DFT results

CF2 adsorbed on α-cristobalite SiO2(101) with 2.4 OSiMe3 and 2.4 OH per nm², coverage 0.61 per nm², intact | r2SCAN+rVV10 (remark: not checked against measurements; one of several forms of this termination; at best metastable, as a reacted form is lower in r2SCAN+rVV10) | adsorption energy (negative if bound): -0.42 eV